DFT results

monoclinic Hf6CN5 (space group C2/m, monoclinic) | r2SCAN | crystal density: 13.58 g/cc | signed distance to the hull of all other phases (positive above): 11 meV atom⁻¹ | E_coh: 7.60 eV/atom | N(E_F): 0.25 per eV per atom
orthorhombic Nb7B6C3 (space group Cmmm, orthorhombic) | r2SCAN | crystal density: 7.39 g/cc | signed distance to the hull of all other phases (positive above): 0 meV atom⁻¹ | E_coh: 7.33 eV/atom | N(E_F): 0.18 per eV per atom
rhombohedral Na2Cd3F8 (space group R-3m, rhombohedral) | r2SCAN | crystal density: 4.33 g/cc | signed distance to the hull of all other phases (positive above): 69 meV atom⁻¹ | E_coh: 3.52 eV/atom
hexagonal Dy3Pd2Hg3 (space group P-62m, hexagonal) | r2SCAN | crystal density: 12.03 g/cc | signed distance to the hull of all other phases (positive above): -17 meV atom⁻¹ | N(E_F): 0.49 per eV per atom